{"formula": "Si(100)-2×1:H, with a single H on every dimer atom", "case": "reaction Si-H* + MoOCl4 → Si-(MoOCl4·H)*, in-plane cell area 1.18 nm²", "xc": "r²SCAN+rVV10", "dTS(H–Mo) of the bond formed in the reaction [Å]": 1.86, "dTS(O–Si) of the bond formed in the reaction [Å]": 1.74, "dTS(Si–H) of the bond cleaved in the reaction [Å]": 1.67, "lower bound on the imaginary frequency of the transition state [cm^-1]": 63}
{"formula": "transfer of one I atom from adsorbed cyclo[CH(SiI₃)CHCHCHCH] to the surface, giving cyclo[CH(SiI₂)CHCHCHCH]*, on the silicon-terminated (101̄2) facet of TaSi₂", "xc": "optB88-vdW//rev-vdW-DF2", "remark": "the same calculation in rev-vdW-DF2 missed its lab check", "energy barrier for the surface reaction from the adsorbed initial state [eV]": 0.83, "transition-state energy relative to the gas-phase reactant [eV]": -0.65}
{"formula": "C54-titanium disilicide", "case": "Ta_Ti center", "xc": "PBEsol", "remark": "not checked against measurements", "trace of the relaxation volume tensor [Å^3]": 1.3, "strain derivative of the formation energy under tensile biaxial strain in the (001) plane [meV/%]": -24, "dE_f/dε (uniaxial stress ∥ [100], tensile ε > 0) [meV/%]": -14}
{"formula": "reaction HfCl* → Hf* + Cl* on Si-terminated HfSi(210) (axes b < c < a)", "xc": "optB88-vdW//rev-vdW-DF2", "remark": "this method puts whole depositions too far uphill", "reaction energy at infinite separation of the adsorbed species [eV]": 0.94}
{"formula": "rutile TiO₂ supercell (8 formula units) with 1 Zr substituting for Ti", "case": "coherent (101) epilayer on MoO₂ substrate, SG P1, ideal rutile crystal axes", "xc": "PBEsol", "remark": "not checked against measurements; for one orientation of the dopants; undoped rutile TiO2 comes out much too soft; includes local shifts around the defects", "average polar displacement of Ti along a [Å]": 0.015, "b component of the average Ti polar displacement [Å]": 0.059, "average polar displacement of Ti along c [Å]": 0.004}
{"formula": "tetragonal BaTiO₃(001) film (space group P4mm) between two short-circuited SrO-terminated SrRuO₃(001) electrodes", "case": "17 cation-containing layers, TiO₂ facing the electrodes, film at -3% equibiaxial strain, cubic SrRuO₃ perovskite strained into registry with it, atomically abrupt, monodomain", "xc": "r²SCAN+rVV10", "remark": "not checked against measurements; carriers spilled into the film in r2SCAN+rVV10, so barriers and fields reflect a pinned band edge, not the interface", "out-of-plane polarisation P⊥ (film-centre structure, zero field) [μC/cm2]": 42.4}
{"formula": "the reaction cyclo[CH2CH2CHCHCH2CHCHCH]* + O* → cyclo[CH2CHCHCHCH2CHCHCH]* + OH* on Rh(111)", "xc": "r²SCAN+rVV10//rev-vdW-DF2", "remark": "not checked against measurements; the slab's lower magnetic state isn't used", "reaction energy at infinite separation of the adsorbed species [eV]": -0.21}
{"formula": "ZrO₂ glass", "case": "reaction Zr-O + NH3 → Zr-NH2 + H-O of one molecule with one Zr-O bond, for cleavage of one 2.02 Å bond selected for a low transition-state energy, where the attacked Zr has 6 O neighbors and the departing O has 3 Zr neighbors, with angles of 130° and 132° to the bond at that O", "xc": "r²SCAN+rVV10", "remark": "this method missed its lab check on reaction energies; a learned potential made the glass; other bonds change too; the search is unsure in glasses with a metal; the attacked bond doesn't fully break", "product-state energy with the free molecule plus empty glass as the zero of energy (negative = more stable) [eV]": 0.32}
{"formula": "non-defect O atom near the interface of a-InGaZnO₄ with an a-SiO₂ overlayer (interface model 2)", "case": "2.1 Å into the amorphous InGaZnO4 from interface 2, total charge +1, reaction: O-H → H on another O, sought towards the channel's middle", "xc": "r²SCAN + transition-state theory with a kT/h prefactor", "remark": "one path at one site in one model; an end point may not be fully relaxed; the reactants have a lower arrangement; not checked against measurements", "lg(kf/s⁻¹), ZPE-corrected, at 125 °C": 6.9, "lg(kf/s⁻¹), ZPE-corrected, at 400 °C": 9.6}
{"formula": "amorphous SiO₂ with 4.1 OH/nm²", "case": "reaction O-H* + Ru(tmm)(CO)3 → O-Ru(CO)3(tmm·H)* (Ru(tmm)(CO)3 = tricarbonyl(trimethylenemethane)ruthenium) at a full inhibitor layer of butyl(dimethylamino)dimethylsilane (bound by SiMe2(nBu)(NMe2) + H* → SiC6H15* + C2H7N; 2.1 per nm²), less one molecule per cell,, in-plane cell area 1.45 nm²", "xc": "rev-vdW-DF2//r²SCAN+rVV10", "remark": "not checked against measurements; from a constrained structure, not a true saddle; one patch of a glass that a learned potential made; the slab has a lower form", "transition-state energy referenced to the reactants at infinite separation [eV]": 0.71, "energy barrier with respect to the adsorbed state [eV]": 1.28, "ΔETS = ETS(with inhibitor) − ETS(without inhibitor), best site on each surface [eV]": 0.47}
{"formula": "hydrogen transfer from cyclo[C(CH₃)(SiH₃)CHCHCHCH]* to the Sc/Si-terminated ScSi(010) surface (forming cyclo[C(CH₃)(SiH₂)CHCHCHCH]* + H*, axes c < a < b)", "xc": "RPBE//rev-vdW-DF2", "remark": "not checked against measurements; the program warned about an electronic state", "reaction energy at infinite separation of the adsorbed species [eV]": -0.20}
{"formula": "molybdenum", "sg": "Im3̄m, cubic", "case": "freestanding 1.1-nm-thick (100)-oriented thin film, 7 atomic layers thick, top surface covered by an ordered nitrogen overlayer at 10.1 atoms nm⁻², T = 300 K, current ∥ [011]", "xc": "RPBE on rescaled r²SCAN geometries", "remark": "not checked against measurements", "Sharvin conductance per unit width [G₀/nm]": 11.5, "area-normalized ballistic conductance [×10¹⁵ S/m²]": 0.805, "ballistic G/A as a fraction of the bulk value": 0.689, "conductivity normalised by its bulk value at the same constant τ": 0.326, "majority-spin fraction of the ballistic conductance [%]": 54}
{"formula": "gaseous In(OAc)3", "case": "name: tris(acetato)indium", "xc": "binary-encounter-Bethe (BEB) theory on Hartree-Fock orbitals with an ωB97M-V threshold", "remark": "not checked against measurements", "maximum total electron ionization cross section σ_max [Å²]": 23.3, "peak position of the electron-impact ionization cross section [eV]": 94}
{"formula": "bare Ru(0001)", "case": "reaction iPrOH → C3H7O* + H* (by C-H scission; iPrOH = isopropanol), 1.01 nm² cell, gas at 10 Pa", "xc": "transition-state theory on optB88-vdW//r²SCAN+rVV10", "remark": "r2SCAN+rVV10 missed its lab check on sticking probabilities; assumes that the H is carried off", "log10(net TOF / s⁻¹) at 150 °C, without competing reactions": 3.1, "log10(net TOF / s⁻¹) at 250 °C, without competing reactions": 2.4, "log10(net TOF / s⁻¹) at 350 °C, without competing reactions": 2.0, "log10(net TOF / s⁻¹) at 450 °C, without competing reactions": 1.7}
{"formula": "rutile magnesium difluoride", "sg": "P4₂/mnm, tetragonal", "case": "Al_Mg center", "xc": "DD-RSH-CAM", "remark": "a lower state may be missing; the host's gap may be too wide; this method missed its lab check", "transition level (+1/-1) above Ev [eV]": 12.66, "transition level (+1/-1) below Ec [eV]": 1.54}
{"formula": "free-standing (001) slab of monoclinic (P21/c) Hf₀.₅Zr₀.₅O₂ with 6 cation layers", "case": "layered Hf/Zr ordering, 2 adsorbed HF per face, 27 Å² surface cell", "xc": "r²SCAN+rVV10", "remark": "not checked against measurements; sensitive to the arrangement of H; the k-mesh can miss a band edge", "ionization energy (IE) on the side with the higher vacuum energy [eV]": 8.06, "ionization energy of the surface with the lower vacuum level [eV]": 6.82, "electron affinity Eea of the termination with the higher vacuum energy [eV]": 3.64, "electron affinity (E_vac − EC), lower-E_vac surface [eV]": 2.39, "calculated bandgap energy (counting any surface states) [eV]": 4.42}